Computed values

| Crystal | System | Theory | Remark | Result |
|---|---|---|---|---|
| β-Si3N4(0001) with NH2 and NH coverages of 6.0 and 6.0 nm⁻² | etch step (*N)2SnF2 + HF(g) + H2O(g) → (*N)SnF3···*NH + H2O(g) (HF adding across the Sn-N back bond, with H2O as the proton's relay; once the site has reacted with 1 HF; Sn in place of the reacting Si atom; the site also has a dative bond to *NH2), cell area 1.50 nm² | r2SCAN+rVV10 | not checked against measurements | reaction energy ΔE_r (free reactants → free products) -0.97 eV; reaction energy from separated reactants to adsorbed products -1.64 eV; energy required to desorb the volatile reaction product 0.68 eV |
| surface reaction cyclo[C(CH3)N(CH3)SiHN(CH3)]* -> cyclo[C(CH3)N(CH3)SiN(CH3)]* + H* on mixed Ni–Si-terminated NiSi(010) (cell setting with b < a < c) | - | r2SCAN+rVV10//rev-vdW-DF2 | not checked against measurements | reaction energy with each species adsorbed separately 0.13 eV |
| vitreous SrTiO3 | reaction Ti-O + HCl → Ti-Cl + H-O of one molecule with one Ti-O bond, average of 3 typical bonds | rev-vdW-DF2 on r2SCAN+rVV10 geometries | the same calculation in r2SCAN+rVV10 missed its lab check on reaction energies; a learned potential made the glass; the search is unsure in glasses with a metal; at some sites the attacked bond doesn't fully break; at some sites it includes a lasting rearrangement of the glass | Δ_rE relative to the infinitely separated molecule and glass, negative if exoergic 0.29 eV |
| the reaction Zr(cyclo[CCHCHCHCH])(CH3)2(Cp)* → Zr(CH3)2(Cp)* + cyclo[CCHCHCHCH]* on Al-terminated D023-ZrAl3(110) | - | rev-vdW-DF2 | this method puts whole depositions too far uphill | reaction energy with each species adsorbed separately -0.15 eV |
| the reaction Si3H8* → SiH3SiHSiH3* + H* on Si-terminated tetragonal MoSi2(112) precovered with 1.8 C6H6 per nm² | 1.65 nm² cell | r2SCAN+rVV10//rev-vdW-DF2 | not checked against measurements; an adsorbed state may be short-lived | reaction energy with each species adsorbed separately -0.85 eV |
| reaction HfCp2* → Hf(Cp)* + (Cp)* on Si-terminated HfSi(210) (axes b < c < a) | - | rev-vdW-DF2 | this method puts whole depositions too far uphill | reaction energy with each species adsorbed separately -0.28 eV |
| bare GaAs(110) slab | etch step *GaF + HF(g) → *GaF-F + H (on 1 As) (HF splitting its H-F bond; once the site has reacted with 1 HF), cell area 1.35 nm² | rev-vdW-DF2//r2SCAN+rVV10 | not checked against measurements; other bonds change too; the product isn't quite the equation's | ΔE_rxn from isolated reactants to product -0.59 eV |
| reaction AlH(CH3)2* → Al(CH3)2* + H* on Al-terminated γ-TiAl(110) precovered with 10.2 CH3 per nm² | supercell area of 1.37 nm² | optB88-vdW//rev-vdW-DF2 | this method puts whole depositions too far uphill; the surface itself rearranges; an adsorbed state may be short-lived; it may split as it lands; a bond is so stretched that an adsorbate may be little more than its pieces; the layer rearranges into a higher form than its reference, and a lower one may exist; the layer rearranges into a lower form than its reference; the layer has a lower arrangement that the search missed; may include a further rebuilding of the surface | reaction energy with each species adsorbed separately 0.14 eV |
| chlorinated α-Al2O3(0001), with 5.1 terminal Cl and 5.1 bridging OH per nm² | reaction O-H* + Ta(NMe2)5 → O-Ta(NMe2)4* + HNMe2 (first ligand exchange), 1.37 nm² cell | r2SCAN+rVV10 | not checked against measurements; other bonds change too | net reaction energy including product desorption, from separated reactants to separated products -0.25 eV; reaction energy from separated reactants to adsorbed products, before desorption -0.79 eV; energy needed to release the adsorbed product into the gas phase 0.55 eV |
| hydroxylated monoclinic ZrO2 (-111) with a bridging OH density of 4.5 nm⁻² | reaction O-Zr(NMe2)3* + O → O-Zr(NMe2)2(NMeCH2)* + OH (hydrogen abstraction by a radical; following O-H* + Zr(NMe2)4 → O-Zr(NMe2)3* + HNMe2; the grafted Zr is bonded to two O of the surface), cell area 1.33 nm² | rev-vdW-DF2//r2SCAN+rVV10 | not checked against measurements | reaction energy after byproduct desorption, relative to the separated reactants -0.90 eV |
| amorphous Zr2Al2O7 | reaction Al-O + HCl → Al-Cl + H-O of one molecule with one Al-O bond, mean over 3 typical bonds | rev-vdW-DF2 on r2SCAN+rVV10 geometries | the same calculation in r2SCAN+rVV10 missed its lab check on reaction energies; a learned potential made the glass; the search is unsure in glasses with a metal; many such bonds gave no path; at some sites the attacked bond doesn't fully break; at some sites it includes a lasting rearrangement of the glass | Δ_rE relative to the infinitely separated molecule and glass, negative if exoergic 1.91 eV |
| zinc-blende-structure ZnS(110), clean | etch step *Zn + *SH + HCl(g) → *Zn-Cl + H2S(g) (HCl turning SH into H2S; once the site has reacted with 1 HCl), 1.22 nm² supercell | HSE06-D3(BJ)//r2SCAN+rVV10 | not checked against measurements; other bonds change too | E_rxn at the best site found, isolated reactants to isolated products -0.07 eV |
| F-covered GaN(0001) having three F atoms for each four uppermost Ga | ligand transfer F* + SiHCl(CH3)2 → Cl* + SiHF(CH3)2, which hands Cl to a top Ga atom (originally bonded to 3 N and 3 F), 1.40 nm² supercell | ωB97M-V//r2SCAN+rVV10 | not checked against measurements; other bonds change too; the polar slab has an unscreened field | reaction energy from the strongest-bound state located to the separated products 1.45 eV |
| the reaction TiCl4* → TiCl3* + Cl* on Si/Ti-terminated Ti5Si3(0001) | - | optB88-vdW//rev-vdW-DF2 | this method puts whole depositions too far uphill; the program warned about an electronic state | reaction energy with each species adsorbed separately -2.17 eV |
| otherwise clean AlN(11-20) | reaction Cl* + H* → HCl(g) (recombinative desorption) at two bonded surface atoms (Al-Cl and N-H), cell area 1.07 nm² | HSE06-D3(BJ)//r2SCAN+rVV10 | not checked against measurements | energy of reaction including desorption of the gaseous product 2.71 eV |
| amorphous SiOₓ with x = 1.5 (modelled as Si44O66) | reaction Si-O + NH3 → Si-NH2 + H-O of one molecule with one Si-O bond, at one 1.61 Å bond picked as typical, with the attacked Si bonded to 4 O, and the leaving O to 2 Si at an angle of 165° to the bond | r2SCAN on r2SCAN+rVV10 geometries | the same calculation in r2SCAN+rVV10 missed its lab check on reaction energies; the glass is a bond-switching model; other bonds change too | Δ_rE relative to the infinitely separated molecule and glass, negative if exoergic 1.54 eV |
| amorphous SiO2 with 4.1 OH groups per square nanometer | reaction O-H* + O-Mn(iPr-amd)* → (O)2Mn* + HiPr-amd (later ligand exchange; following O-H* + Mn(iPr-amd)2 → O-Mn(iPr-amd)* + HiPr-amd; the grafted Mn is bonded to one O and one OH of the surface; iPr-amd = N,N'-diisopropylacetamidinato), 1.45 nm² supercell | HSE06-D3(BJ)//r2SCAN+rVV10 | not checked against measurements; one patch of a glass that a learned potential made | energy change of reaction to the separated products at the most favorable site identified 1.05 eV |
| dissociation of adsorbed HCOOH into adsorbed COOH and H on Ru(10-15) with 1.8 preadsorbed Cp ligands per nm² | supercell area of 1.69 nm² | rev-vdW-DF2 | not checked against measurements | reaction energy with each species adsorbed separately -0.83 eV |
| reaction Al(N(CH3)2)2* → Al(N(CH3)2)* + N(CH3)2* on Al-terminated NiAl(100) | - | rev-vdW-DF2 | this method puts whole depositions too far uphill | reaction energy with each species adsorbed separately -0.15 eV |
| (110) surface of germanium with one H atop every top-layer Ge atom | etch step F(g) → F (on the site's own Ge), with the surface's Ge-Ge parted (the first reaction of F• near the Ge-Ge chain bond of (*Ge)(*GeH)GeF2; once the site has reacted with 1 HF), 1.36 nm² supercell | RPBE//r2SCAN+rVV10 | not checked against measurements | reaction energy referenced to the separated reactants -3.64 eV |
| Ta(110) with a terrace Cl density of 0.8 per nm² | etch step *TaO + *Cl → TaOCl(g) (the Ta is an adatom, and takes Cl from the terrace), 1.23 nm² supercell | rev-vdW-DF2//r2SCAN+rVV10 | not checked against measurements | reaction energy with the adsorbed products as the final state 0.01 eV |
| the reaction Ti(N(CH3)2)2Cl* → Ti(N(CH3)2)Cl* + N(CH3)2* on Si/Ti-terminated C54-TiSi2(131) (axes a < b < c) | - | optB88-vdW//rev-vdW-DF2 | this method puts whole depositions too far uphill | reaction energy with each species adsorbed separately 0.10 eV |
| surface reaction SiH2Cl2_ad → SiH2Cl_ad + Cl_ad on Si-terminated TaSi2(10-12) in the presence of 6.5 coadsorbed I per nm² | supercell area of 1.53 nm² | rev-vdW-DF2 | not checked against measurements; the surface itself rearranges; an adsorbed state may be short-lived; it may split as it lands; the search may have missed a lower arrangement of the layer | reaction energy with each species adsorbed separately 1.26 eV |
| reaction Ir(MeCp)(cod)* + O* → Ir(cod)* + cyclo[C(CH3)CH(O)CHCHCH]* on Ir(100) | cod: 1,5-cyclooctadiene | rev-vdW-DF2 | this method puts whole depositions too far uphill | reaction energy with each species adsorbed separately -3.31 eV |